According to DFT (r2SCAN), a (100) film of LaMnAs (about 8 Å thick (on the ordered crystal's own axes)) (remark: doubtful) has a vacuum work function of 2.6 eV.
According to DFT-PBEsol, the (100) surface of zirconium titanate (ZrTiO4) (space group C2/m, monoclinic) (5.1 Å film) (remark: doubtful: it includes the strain energy of another functional's geometry) has a surface energy per unit area of 1.2 J/m2.
According to PET-OMat-S (machine-learned potential), MoWSi4(010) surface (space group Cmmm, orthorhombic) (15.7 Å film) has a surface energy per unit area of 2.2 J/m2.
At the DFT-PBE level, InB3P2Sb2 (space group R3m, rhombohedral) shows a length of lattice vector a of 3.711 angstrom and a c of 37.18 angstrom.